First-principles data

Crystal; Space group; Case; Functional; Remark; Result
H abstraction from CH₃CH₂I* forming CH₂CH₂I* and H* on Mo(110) functionalized with 2.3 acac per nm²; -; 1.75 nm² cell, acac: acetylacetonate; harmonic transition-state theory on optB88-vdW//rev-vdW-DF2; "the same calculation in rev-vdW-DF2 missed its lab check on clean surfaces' barriers; the layer has a lower arrangement that the search missed; the path may rise further; any barrier to entering the layer is left out; only an estimate, as no saddle converged; may be too fast, as any rise to the separated fragments isn't counted; a reactant or product has no intact minimum; further bonds break past the saddle"; log10(reaction probability per collision from the gas) at 300 °C, site blocking by the layer ignored -0.2
amorphous SiO₂ capacitor with Mo(110) electrodes and 1.8 excess O atoms per nm²; -; "Mo atom (bonded to 1 O at 2.36 Å, 8 Mo at 2.52 to 3.05 Å and 1 La at 3.10 Å; bonded to the added La; in the electrode's outer plane) at La on Mo's site (1.6 Å into the amorphous SiO2 from the electrode's outer plane) in a stack"; LAK ΔSCF on r2SCAN geometries; "atoms' shifts narrowly missed their lab check; one small model of the interface; the stack has a lower, rebuilt form; includes a wider rearrangement of the stack; atoms move off their sites"; ΔE_B(Mo 3d) relative to the same atom in the defect-free system -0.44 eV
GaN; -; Al–Be complex (Al(Ga)–Be(Ga)), charge 0, spin 1/2, about Cs symmetry, nucleus: Ga with 4 N at 1.93 to 1.95 Å, 1.94 Å from the atom with the most spin, mean of 2 alike; PBEsol on HSE06 geometries; -; "⁶⁹Ga quadrupole coupling constant 12.5 MHz; N↑ − N↓ in the atom's Voronoi cell -0.002 electrons"
monoclinic ordered Sc₀.₁₂₅Al₀.₈₇₅N; Cm; Bi-for-Sc substitution, alloy with an ordered atomic arrangement; DD-RSH-CAM; -; spectral width of the emission at room temperature (e⁻ capture, initial q = +2) 0.66 eV
tetragonal WSi₂; I4/mmm; free-standing 4.09 nm thick (110) film, 18-layer slab at 300 K, current in the [11̄1̄] direction; PBEsol + non-self-consistent spin-orbit coupling on rescaled r2SCAN geometries; not checked against measurements; "ballistic Landauer conductance per unit width at μ − E_F = -0.2 eV 12.4 G₀/nm; ballistic Landauer conductance per unit width at μ − E_F = -0.1 eV 11.3 G₀/nm; ballistic Landauer conductance per unit width at μ − E_F = +0.1 eV 11.7 G₀/nm; ballistic Landauer conductance per unit width at μ − E_F = +0.2 eV 11.8 G₀/nm"
amorphous In-Ga-Zn oxide (In:Ga:Zn = 1:2:1); -; "In atom (neighbours O at 2.09, 2.10, 2.11, 2.20 and 2.26 Å; nearest metal In at 3.24 Å; 5.76 Å from the defect) at an O vacancy holding one H (charge 0; as H on metal; the missing O was bonded to 2 Ga and 1 Zn; nearest metals Ga at 1.7 Å, Ga at 1.9 Å, Zn at 2.6 Å, Ga at 3.0 Å and Ga at 3.2 Å)"; HSE06 on r2SCAN geometries; "a learned potential made the glass; it may ionize in a larger cell; this form is never the stable one in HSE06"; "s-orbital spin population in the atom's PAW sphere 0.006 electrons; p-orbital spin population in the atom's PAW sphere 0.002 electrons; local d spin magnetization in the PAW sphere 0.001 electrons"
Ruddlesden-Popper Sr5Zr4O13; -; stress-free, space group Cmc21, the ideal Ruddlesden-Popper cell's axes a ≤ b; r2SCAN+rVV10; -; "a 4.106 angstrom; length of lattice vector b 4.106 angstrom; c 37.259 angstrom; volume per formula unit 314.05 Å³"
gas-phase DEA channel Co(CF₃)(CO)₄ + e⁻ → Co(CF₃)(CO)₃⁻ + CO; -; -; B2GP-PLYP-D3(BJ)//ωB97X-D3(BJ); "not checked against measurements; the double hybrid and the other functionals disagree; spin-contaminated"; reaction threshold energy from thermochemistry at 0 K 0.42 eV